DFT results

crystal & symmetry & system & theory & d_NN(Zn) at the dislocation core [angstrom] & q_Löwdin(Zn) at the dislocation core [e] & core-centre distance of the minimum-energy site [angstrom] & excess Voronoi volume of the lowest-energy site, evaluated in the undecorated dislocation core [%] \\
\hline
Ta & #229 & substitutional Zn (Ta site) at the 1/2⟨111⟩ dislocation of screw character, Burgers vector 1/2⟨111⟩, line along ⟨111⟩, one defect per 8.5 Å of line & GGA-PBEsol & 2.73 & 1.12 & 3.0 & 0.6 \\